Computed values

FeAsP [P21/c], at 600 K
functional: r2SCAN meta-GGA
κL along a: 12 W m-1 K-1
κph ∥ b: 16 W m-1 K-1
κ_lat (c axis): 16 W m-1 K-1

LiSrSbS3 [P21/c], 300 K
functional: r2SCAN meta-GGA
κL along a: 1.6 W m-1 K-1
κph ∥ b: 1.3 W m-1 K-1
κ_lat (c axis): 1.2 W m-1 K-1

Zr2Ni2InBi [I-42d], 600 K
functional: r2SCAN meta-GGA
κL: 4.9 W m-1 K-1
κL (isotopically pure): 4.9 W m-1 K-1
lattice thermal conductivity at a grain size of 100 nm: 3.5 W m-1 K-1
lattice heat diffusivity: 2.3 mm²/s
constant-volume volumetric heat capacity ρc_v: 2.08 MJ/(m³ K)
anharmonic phonon linewidth as a percentage of phonon frequency (weighted by heat capacity): 1.4

Ca3RuO6 [R-3], 600 K
functional: r2SCAN meta-GGA
remark: metallic, and in good metals electrons carry most of the heat; the lattice part leaves out scattering by electrons, so may be too high
κL along a: 3.5 W m-1 K-1
κph ∥ b: 3.5 W m-1 K-1
κ_lat (c axis): 2.9 W m-1 K-1